Simulation summary

[r²SCAN] BBeTi in P6_3/mmc, No. 194: average volume per atom = 10 Å³ per atom